| Crystal | Symmetry | Functional | Rigidity modulus [GPa] | Young's modulus E [GPa] |
|---|---|---|---|---|
| La₄PtTe₃ | Cmmm | r²SCAN | 26 | 67 |